- Ni<sub>2</sub>Fe<sub>2</sub>Ir<sub>3</sub> (Cmcm, orthorhombic): r2SCAN calculated bandgap 0.00 eV
- W<sub>2</sub>HfO<sub>8</sub> (P-3m1, trigonal), free-standing 2D crystal, 2-layer-thick film: LDA calculated bandgap 3.59 eV